Simulation summary

At the r2SCAN level, tetragonal NiFe₂ScC in P4/mmm, No. 123 shows a maximum local spin magnetic moment μ_spin within a sphere of 1.99 μB and an altermagnetic stabilisation energy, min E_other − min EAM of -19 meV per magnetic atom. At the r2SCAN level, monoclinic NiNb₃Si₃ in C2/m, No. 12 shows a ρλ along the worst axis of 26.7 ×10⁻¹⁶ Ω m². At the r²SCAN shifted to the HSE06 gap level, CaPb(CO3)2 in R-3 shows a RI at 589 nm (polarization ⊥ c) of 1.87 and an index of refraction along c at a wavelength of 589 nm of 1.68. At the r2SCAN level, tetragonal NiMg₃La₄ in P4/mmm, No. 123 shows a Ni-site Vzz of -1.51 ×10²¹ V/m², a quadrupole asymmetry parameter for nickel of 0.00, an unsigned quadrupole coupling constant (QCC) of Ni of 5.90 MHz and a highest nuclear quadrupole resonance frequency of nickel of 2.95 MHz. According to r²SCAN+U, orthorhombic TiCr₃La₃BaO₁₂ in Pmmm, No. 47 has a Ba-site Vzz of -3.33 ×10²¹ V/m², a quadrupole asymmetry parameter for barium of 0.45, an unsigned quadrupole coupling constant (QCC) of Ba of 19.0 MHz, a highest nuclear quadrupole resonance frequency of barium of 9.83 MHz, a Ti-site Vzz of -1.54 ×10²¹ V/m² and a quadrupole asymmetry parameter for titanium of 0.41. According to r2SCAN, orthorhombic Ga₆Au₅Ca₃ in Pmmn, No. 59 has a D(EF) of 0.35 per eV per atom. According to r2SCAN, tetragonal CoFeLaC₂ in I4̄m2, No. 119 (remark: metallic, and in good metals electrons carry most of the heat) has a Wiedemann–Franz estimate of κe at T = 300 K of 40 W m-1 K-1, a bulk modulus divided by modulus of rigidity of 1.82, a longitudinal sound velocity vL of 6.42 km s⁻¹, a shear sound velocity of 3.62 km s⁻¹, a Debye-averaged speed of sound of 4.02 km s⁻¹, a θ_Debye of 521 K and a κ_min of 1.4 W m-1 K-1. At the r²SCAN+SOC level, monoclinic RbCsGeS₃ in C2/m, No. 12 shows a bandgap (r2SCAN, SOC included) of 2.71 eV. At the r2SCAN level, tetragonal AlIr₃Sc₄ in P4/mmm, No. 123 shows a formation energy from the elements of -0.95 eV atom⁻¹. According to r2SCAN, monoclinic SnIn₂Zn₂ in P2/m, No. 10 (remark: elastically unstable) has a ρ of 7.08 g/cm³. At the r2SCAN level, tetragonal La₂O₂Te in I4/mmm, No. 139 shows a me* of 1.80 mₑ. According to r²SCAN+rVV10 shifted to the HSE06 gap, BaCdPoO in P63mc has a long-wavelength index of refraction of 2.53, an ε∞ of 6.41, an optical constant n at 589 nm of 2.81, a Δn(λ → ∞) of 0.248, a birefringence Δn at 589 nm of 0.391 and a threshold energy for direct absorption of 1 per micrometer of 1.59 eV. According to r²SCAN shifted to the HSE06 gap+SOC, Tl2HI2 in C2/m has a calculated onset energy in excess of the band gap Eg of 0.04 eV, a threshold energy for direct absorption of 10 per micrometer of 2.75 eV, an α_dir(589 nm) of 0.00 per μm and an ideal solar cell efficiency η (thickness L = 0.5 μm, direct absorption) of 16.1 %. At the r²SCAN+U+rVV10 level, Ca5MnBr12 in C2/m shows an E_VBM − E_VBM(opposite spin) of 0.23 eV and an energy of the other spin channel's band edge above the conduction band minimum of 0.20 eV. At the r2SCAN level, SrRuO3 in Cmmm shows a Sr-site Vzz of 3.27 ×10²¹ V/m², a quadrupole asymmetry parameter for strontium of 0.84, an unsigned quadrupole coupling constant (QCC) of Sr of 24.2 MHz, a highest nuclear quadrupole resonance frequency of strontium of 3.79 MHz, a Ru-site Vzz of -19.0 ×10²¹ V/m² and a quadrupole asymmetry parameter for ruthenium of 0.02. According to r2SCAN, tetragonal AlFe₈ in I4/mmm, No. 139 has an on-site magnetic moment m_Al of -0.15 μB.